First-principles data

With HSE06 ΔSCF on r2SCAN+rVV10 geometries, we obtain for an O atom (in C6H15O3Si; bonded to C and Si) of the adsorbed product of the step O-H* + Si(OEt)4 → O-Si(OEt)3* + EtOH on a-InGaZnO4 (6.9 OH/nm²) (coverage = 0.86/nm2) (remark: not checked against measurements; one small patch, and a learned potential made the glass; the surface is metastable, as it has a lower form; the product may have lower forms) an O 1s core-level shift relative to O bonded to C and Si in gas-phase TEOS of -0.70 eV. With PBEsol ΔSCF on r2SCAN geometries, we obtain for a missing O atom in α-quartz silica (charge +2, atom: O with 3 Si at 1.77 to 1.81 Å, 1.8 Å from the defect) (remark: such values missed their lab check) an O 1s core-electron binding energy shift (ΔCEBE) relative to the pristine lattice of 3.48 eV.